Calculated properties

Q: What does WC give for LaY4LuO9 (space group Cm, no. 8) (remark: doubtful: it includes the strain energy of another functional's geometry)?
A: The formation energy from the elements is -3.76 eV/atom.